Simulation summary

F_O in a-InGaZnO4 (cooling rate 3 K/ps), original O-site coordination: 1 Ga + 2 In at 1.84, 2.06 and 2.12 Å, respectively
functional: DD-PBE0
remark: a learned potential made the glass; not checked against measurements; one site in one model
(−1/+1) level's depth below the conduction band minimum: -0.41 eV